Computed values

Task: estimate the DFT-r2SCAN result for As1 Cd1 P1 (I2_12_12_1) (at 300 K).
Answer: a-axis lattice thermal conductivity of a single 100 nm grain 3.5 W/(m·K), lattice thermal conductivity κ_L of an individual 100 nm crystallite along the b axis 1.6 W/(m·K) and lattice contribution to the thermal conductivity along c within one grain of size 100 nm 2.0 W/(m·K)